compound & symmetry & case & theory & remark & result \\
\hline
Ba1 Cu1 & P6₃/mmc, hexagonal & r²SCAN geometry & r²SCAN & without dispersion, so weakly bound layers or chains may lie too far apart & ρ₀λ product along a (constant mean free path approximation) 31.3 ×10⁻¹⁶ Ω m²; c-axis ρ₀λ figure of merit in the constant-mean-free-path approximation 33.3 ×10⁻¹⁶ Ω m²; ρλ product (constant mean free path, from the direction-averaged conductivity) 32.0 ×10⁻¹⁶ Ω m² \\
hydrolytic cleavage of the gallium–arsenic bond of the GaAs model compound Ga(OH)₂(H₂O)-AsH₂ by H2O in an aqueous medium & - & model with 6 extra explicit waters, bond hydrolysis in pure water & LC-ωPBE-D3(BJ)/SMD//B3LYP-D4 & this method missed its lab check; the change with temperature is unreliable; the metal has fewer neighbors than in many solids, so may react far more easily than its film; the metal may hold too few waters; ωB97M-V's barriers on metals are below measured ones & decadic logarithm of the Eyring–Polanyi rate per bond in s⁻¹ at 80 °C in neat water 3.2; decadic logarithm of the Eyring–Polanyi rate per bond in s⁻¹ at 160 °C in neat water 3.0 \\
low-density amorphous InGaZnO₄ (5.24 g/cm³) & - & O atom (bonded to 2 In and 1 Ga; 2.79 Å from the defect) at an O vacancy holding one H (charge -1; as H on metal; the missing O was bonded to 2 Ga and 1 Zn; nearest metals Zn at 1.5 Å, Ga at 1.7 Å, Ga at 2.1 Å, In at 3.3 Å and In at 3.8 Å) & r²SCAN & not checked against measurements; a learned potential made the glass; metals trap two of the electrons, and in HSE06 such forms are almost never as stable as charge +1; without the cell's charged background, about 0.2 eV higher per unit of positive charge; with the core hole its sign may differ & initial-state contribution to the O 1s binding energy shift from the average over O atoms in the defect-free film -0.40 eV; ΔEB(O 1s, initial state) with respect to the same site in the defect-free cell -0.43 eV \\
gas-phase dissociation Ir(EtCp)(CO)2 → Ir(CO)2 + EtCp & - & - & ωB97M-V//ωB97X-D3(BJ) & not checked against measurements & bond dissociation energy (BDE) at 0 K 4.04 eV \\
Mg1 O1 & - & C_O center, charge 0, spin 1, about D3d symmetry, nucleus: C with 6 Mg at 2.18 Å, part of the defect and with the most spin & HSE & - & isotropic ¹³C hyperfine coupling constant 9.12 MHz; dipolar ¹³C hyperfine coupling constant T (A∥ = a_iso + 2T) -33.7 MHz; Voronoi atomic spin population ρ 1.444 electrons; net s-electron spin within the atom's projector augmented-wave sphere 0.029 electrons; l = 1 component of the spin population in the atom's PAW sphere 0.743 electrons \\
gas-phase formation of TiClI₃ and HI from TiI₄ and HCl by protonolysis & - & - & r2SCAN-D4//ωB97X-D3(BJ) & the same calculation in ωB97M-V missed its lab check on activation energies & 298 K activation enthalpy for the singlet channel measured from the separated-reactant asymptote 41.9 kJ/mol \\
the transition state in the aqueous oxidation of the Ge-Ge bond of GeH3-GeH3 (a cluster model of germanium) by peracetic acid & - & 3 further explicit waters, etchant at 1 mol/L, one-step oxidation; at this point: 2 Ge-O bonds form, Ge-Ge breaks and O-O breaks & ωB97M-V/SMD//B3LYP-D4 & probably too high, as this functional overestimates saddles with a long O-O bond & bond order (Wiberg) of the Ge–Ge linkage to the departing fragment 0.69; IAO partial charge of the central Ge 0.36 e; IAO charge on the leaving Ge 0.39 e; Wiberg bond index of the forming Ge–O bond 0.23 \\
polar orthorhombic (Pca21) HfO₂ & - & (111) film, biaxial strain ε = 0%, uniform switching, spacer layer becoming polar and polar layer becoming spacer & r2SCAN+rVV10 & not checked against measurements & switched charge density along c divided by two (Ps) 53.9 μC/cm²; Ps along the film normal 31.5 μC/cm² \\